Calculated properties

Compound; Symmetry; Functional; V/N [Å3/atom]
LiPt3O4; Pm-3n; r2SCAN; 11.4